Computed values

- Mg2CdHgZn2Te6 (P2), +2.4% biaxial strain in the (001) plane: PET-OMat-S (machine-learned potential) (remark: without LO-TO splitting) ω_max(Γ) 240 cm^-1
- SrMg2Ti2O7 (Imm2): DFT-r2SCAN atomic volume 11.1 A^3/atom
- monoclinic GaAl3As3Sb (Cm, #8), (100) plane strained biaxially by -1%: DFT-HSE06 (remark: without LO-TO splitting) ω_max(Γ) 368 cm^-1
- monoclinic Sn2SSe (Cm, #8): PET-MAD-S 1.6 (machine-learned potential) atomic volume 26.8 A^3/atom